Ag(O₂)F (space group C222₁) | r²SCAN | K/G: 3.88 | compressional wave velocity: 2.65 km s⁻¹ | speed of sound (transverse waves): 1.16 km s⁻¹ | average speed of sound: 1.31 km s⁻¹ | Debye temperature (ΘD): 160 K | minimum phonon thermal conductivity: 0.47 W/(m K)
CdHClF₂ (space group P2₁/m) | r2SCAN+rVV10 | NN H–F separation: 0.99 Å | NN Cd–F separation: 2.26 Å | NN Cd–Cl separation: 2.71 Å